Simulation summary

Formula & Space group & Theory & Remark & Transverse wave speed c$_T$ in a polycrystalline solid [km s⁻¹] & Θ$_D$ (elastic) [K] \\
\hline
TaV$_5$Pd$_4$ & Cmmm & PET-MAD-S 1.6 (machine-learned potential) & - & 2.386 & 327.8 \\
Lu3InC6N12 & R3 & PBEsol & - & 2.443 & 332.9 \\
VGa & Cmmm & PBEsol & doubtful: it relaxed to a cell whose proportions differ from the given one's by over 8% & 3.022 & 423.1 \\
Cd$_3$Hg$_3$Se$_2$TeS$_3$ & Cm & PET-OMAD-S (machine-learned potential) & - & 1.457 & 161.9 \\
Sr$_2$CdC$_3$N$_6$ & C2/m & PET-OMAD-S (machine-learned potential) & - & 2.135 & 288.6 \\
In4SnGeS2 & I-4 & PET-OMAD-S+D3(BJ) (machine-learned potential) & - & 1.739 & 191.6 \\
Mg$_2$Si$_2$PSb$_3$ & C2 & PBEsol & - & 2.361 & 261.7 \\
CsKAuBi & Ama2 & HSE06 & - & 0.905 & 87.60 \\
InPSSe3 & P1 & PBEsol & - & 1.628 & 181.0 \\
Nb$_3$Cu & Cmmm & PBEsol & - & 2.335 & 310.9 \\
Hf$_2$ZrNb$_6$Mo$_3$ & Cmmm & MACE-MPA-0 (machine-learned potential) & - & 1.811 & 231.4 \\
Sr4BeCdP2As2 & Pm & PBEsol & - & 2.053 & 227.4 \\
Ga2BiSb & P-4m2 & PBEsol & - & 1.946 & 207.4 \\
Ti$_4$Ni$_4$In$_2$BiSb & I$\bar{4}$ & PET-OMat-S (machine-learned potential) & - & 2.776 & 352.5 \\
Sc3C2 & R-3c & PBEsol & - & 4.301 & 581.0 \\
B$_2$AsP & P$\bar{4}$m2 & r2SCAN & - & 6.069 & 850.3 \\
Sc$_6$Ni$_2$PdZn$_3$ & Cmmm & PET-OMat-S (machine-learned potential) & - & 2.752 & 350.8 \\
MgHfNiPd & Cmm2 & SevenNet-l3i5 (machine-learned potential) & - & 1.795 & 233.1 \\
Ba10CaLa & I4/mmm & PBEsol & - & 1.310 & 114.5 \\
Ti3ZnCu2Ga6 & C2/m & PET-OMat-S (machine-learned potential) & - & 2.949 & 396.9 \\
K6Au2SeS3 & R3 & PBEsol & - & 1.615 & 170.0 \\
Li$_2$CdSiS$_3$Te & Cm & PBEsol & - & 2.167 & 257.2 \\
CuPdAu7 & P312 & EAM (force field) & - & 1.369 & 182.5 \\
ScZnRhO$_4$ & Imma & PBEsol & - & 3.072 & 460.5 \\
TiIrPtAu & Pmmm & PBEsol & - & 2.623 & 353.4 \\
Ca$_3$MgCdAl & I4/mmm & PET-MAD-S 1.6 (machine-learned potential) & - & 2.575 & 280.1 \\
K2SeSO8 & P1 & MACE-MPA-0 (machine-learned potential) & - & 1.740 & 222.7 \\
Mg2Cd2Se3S & P1 & PBEsol & - & 1.446 & 165.8 \\
Pt$_4$Al$_3$GaGe$_4$ & P$\bar{4}$3m & PET-MAD-S 1.6 (machine-learned potential) & - & 1.594 & 207.4 \\
Ga3B2As4Sb & Imm2 & PBEsol & - & 3.026 & 370.7 \\
AgGaSO$_5$ & C2/c & PBEsol & - & 2.262 & 334.6 \\
K$_4$Li$_4$Te$_3$Se & Pm & PET-OMAD-S (machine-learned potential) & - & 2.040 & 225.0 \\